- PtBaP (space group P-6m2, hexagonal): r2SCAN meta-GGA density 8.30 g/cm³, energy above competing phases 73 meV/atom, cohesive energy 4.89 eV/atom, states at Fermi level 0.45 per eV per atom
- Nb2BiLaO8 (space group P2, monoclinic): r2SCAN meta-GGA largest coupling of a longitudinal thickness vibration 2.3 %, largest longitudinal piezoelectric strain coefficient 13.8 pC/N, largest longitudinal piezoelectric stress coefficient 1.29 C/m², largest transverse coefficient e31,f of a clamped film 2.00 C/m², largest longitudinal piezoelectric voltage coefficient 38.7 mV m/N, largest harvesting figure e31,f²/ε 11.6 GPa